{"formula": "pyrite-type NiS₂", "case": "neutral S vacancy, S-rich", "xc": "r2SCAN", "defect formation energy without geometry optimisation [eV]": 2.11, "change in net magnetic moment [Bohr magnetons]": 0.0}
{"formula": "intermetallic MgNi₆Ga₅", "sg": "#65", "case": "neutral Ni vacancy, Ni-rich growth conditions, 4l position at fractional coordinates 0, 0.5, 0.27", "xc": "r2SCAN", "defect formation energy without geometry optimisation [eV]": 0.44, "change in net magnetic moment [Bohr magnetons]": 0.0}
{"formula": "C40 TaSi₂", "case": "neutral Ta vacancy, Ta-rich", "xc": "r2SCAN", "defect formation energy without geometry optimisation [eV]": 4.09, "change in net magnetic moment [Bohr magnetons]": 0.0}
{"formula": "orthorhombic Sb₂Se₃", "case": "neutral Sb vacancy, 4c site (0.03, 0.25, 0.17), under Sb-rich conditions", "xc": "r2SCAN+rVV10", "defect formation energy without geometry optimisation [eV]": 3.25, "change in net magnetic moment [Bohr magnetons]": 1}
{"formula": "intermetallic Y₆Pd₂Ag", "sg": "#71", "case": "neutral Y vacancy, Y-rich growth conditions, 8l position at fractional coordinates 0, 0.31, 0.24", "xc": "r2SCAN", "defect formation energy without geometry optimisation [eV]": 2.21, "change in net magnetic moment [Bohr magnetons]": 0.0}
{"formula": "Sr₃Al₄O₉ (strontium aluminum oxide)", "sg": "#2", "case": "neutral Al vacancy, 2i site at (0.43, 0.81, 0.92), Al-rich conditions", "xc": "r2SCAN", "defect formation energy without geometry optimisation [eV]": 13.08, "change in net magnetic moment [Bohr magnetons]": 1}
{"formula": "Y₂Ir₃Si₅ (yttrium iridium silicide)", "sg": "#72", "case": "neutral Y vacancy, Y-rich", "xc": "r2SCAN", "defect formation energy without geometry optimisation [eV]": 5.05, "change in net magnetic moment [Bohr magnetons]": 0.0}
{"formula": "rosiaite-type CaSb₂O₆", "case": "neutral O vacancy, O-rich", "xc": "r2SCAN", "defect formation energy without geometry optimisation [eV]": 4.41, "change in net magnetic moment [Bohr magnetons]": 0.0}
{"formula": "Ca₄In₂O (calcium indium oxide)", "sg": "#141", "case": "neutral O vacancy, O-rich", "xc": "r2SCAN", "defect formation energy without geometry optimisation [eV]": 7.02}
{"formula": "Sc2CrFe3", "sg": "P63/mmc", "case": "neutral Sc vacancy, Sc-rich", "xc": "r2SCAN", "defect formation energy without geometry optimisation [eV]": 3.37, "change in net magnetic moment [Bohr magnetons]": -1.4}
{"formula": "Y₂C₃ (yttrium carbide)", "sg": "#220", "case": "neutral C vacancy, C-rich", "xc": "r2SCAN", "defect formation energy without geometry optimisation [eV]": 1.45}
{"formula": "ordered W₀.₅Mo₀.₅S₂", "sg": "#187", "case": "neutral W vacancy, W-rich", "xc": "r2SCAN+rVV10", "defect formation energy without geometry optimisation [eV]": 7.09, "change in net magnetic moment [Bohr magnetons]": 0.0}
{"formula": "ZnAlON", "sg": "#26", "case": "neutral Zn vacancy, Zn-rich", "xc": "r2SCAN", "defect formation energy without geometry optimisation [eV]": 5.05, "change in net magnetic moment [Bohr magnetons]": 2}
{"formula": "intermetallic Zr₅Sn₃", "sg": "#193", "case": "neutral Zr vacancy, 4d (1/3, 2/3, z) with z = 0, Zr-rich chemical potentials", "xc": "r2SCAN", "defect formation energy without geometry optimisation [eV]": 2.45}
{"formula": "Mg₂Rh₅GaB₂ (magnesium rhodium gallium boride)", "sg": "#127", "case": "neutral Rh vacancy, 8j site at (0.07, 0.22, 0.5), Rh-rich conditions", "xc": "r2SCAN", "defect formation energy without geometry optimisation [eV]": 2.50, "change in net magnetic moment [Bohr magnetons]": 0.0}
{"formula": "ScF₃ (scandium fluoride)", "sg": "#221", "case": "neutral F vacancy, F-rich", "xc": "r2SCAN", "defect formation energy without geometry optimisation [eV]": 6.87, "change in net magnetic moment [Bohr magnetons]": 1}
{"formula": "SrNb6O16", "sg": "Amm2", "case": "neutral O vacancy, site 4d at 0 0.19 0.59, O-rich", "xc": "r2SCAN", "remark": "Another defect let the crystal relax to a form that is 4 meV per atom lower, so the crystal is unstable at 0 K, and these numbers are for the undistorted form", "defect formation energy without geometry optimisation [eV]": 6.02, "change in net magnetic moment [Bohr magnetons]": 0.0}
{"formula": "PdSbSe", "sg": "#198", "case": "neutral Sb vacancy, Sb-rich", "xc": "r2SCAN", "defect formation energy without geometry optimisation [eV]": 2.03, "change in net magnetic moment [Bohr magnetons]": 0.0}
{"formula": "ordered ZnTe₀.₂₅Se₀.₇₅", "sg": "#215", "case": "neutral Se vacancy, Se-rich", "xc": "r2SCAN+rVV10", "defect formation energy without geometry optimisation [eV]": 4.60, "change in net magnetic moment [Bohr magnetons]": 0.0}
{"formula": "intermetallic ZrCu₄Ag", "sg": "#216", "case": "neutral Cu vacancy, Cu-rich", "xc": "r2SCAN", "defect formation energy without geometry optimisation [eV]": 1.27, "change in net magnetic moment [Bohr magnetons]": 0.0}
{"formula": "1H-CaAlSi", "sg": "P-6m2", "case": "neutral Ca vacancy, Ca-rich", "xc": "r2SCAN", "defect formation energy without geometry optimisation [eV]": 2.78}
{"formula": "ε-TaN", "sg": "#189", "case": "neutral N vacancy, N-rich", "xc": "r2SCAN", "defect formation energy without geometry optimisation [eV]": 3.96, "change in net magnetic moment [Bohr magnetons]": 0.0}
{"formula": "intermetallic NiRhCuZn", "sg": "#216", "case": "neutral Ni vacancy, Ni-rich", "xc": "r2SCAN", "defect formation energy without geometry optimisation [eV]": 1.04, "change in net magnetic moment [Bohr magnetons]": -0.4}
{"formula": "ErCoC₂ (erbium cobalt carbide)", "sg": "#38", "case": "neutral C vacancy, C-rich", "xc": "r2SCAN", "defect formation energy without geometry optimisation [eV]": 2.18, "net magnetic moment change without the 4f contribution [Bohr magnetons]": 0.0}
{"formula": "B20 RuSi", "case": "neutral Si vacancy, Si-rich", "xc": "r2SCAN", "defect formation energy without geometry optimisation [eV]": 3.40}
{"formula": "Sc₄S (scandium sulfide)", "sg": "#166", "case": "neutral Sc vacancy, 6c site (0, 0, 0.38), under Sc-rich conditions", "xc": "r2SCAN", "defect formation energy without geometry optimisation [eV]": 2.21, "change in net magnetic moment [Bohr magnetons]": 0.4}
{"formula": "CdSiAsP", "sg": "#24", "case": "neutral Cd vacancy, Cd-rich", "xc": "r2SCAN", "defect formation energy without geometry optimisation [eV]": 3.19}
{"formula": "SrAcAl₃O₇ (strontium actinium aluminum oxide)", "sg": "#35", "case": "neutral O vacancy, Wyckoff position 2a at (0, 0, 0.66), O-rich limit", "xc": "r2SCAN", "defect formation energy without geometry optimisation [eV]": 6.87, "change in net magnetic moment [Bohr magnetons]": 0.0}
{"formula": "BeTe (beryllium telluride)", "sg": "#216", "case": "neutral Te vacancy, Te-rich", "xc": "r2SCAN", "defect formation energy without geometry optimisation [eV]": 4.94, "change in net magnetic moment [Bohr magnetons]": 0.0}
{"formula": "Na4CP2O7·2H2O", "sg": "P-4", "case": "neutral C vacancy, C-rich", "xc": "r2SCAN+rVV10", "defect formation energy without geometry optimisation [eV]": 4.00, "change in net magnetic moment [Bohr magnetons]": 0.0}
{"formula": "CuV₂O₆ (copper vanadium oxide)", "sg": "#2", "case": "neutral vanadium vacancy, V-rich", "xc": "r2SCAN", "defect formation energy without geometry optimisation [eV]": 16.58, "change in net magnetic moment [Bohr magnetons]": -1}
{"formula": "intermetallic TaNiRuIr", "sg": "#47", "case": "neutral Ru vacancy, Ru-rich", "xc": "r2SCAN", "defect formation energy without geometry optimisation [eV]": 2.17, "change in net magnetic moment [Bohr magnetons]": 0.0}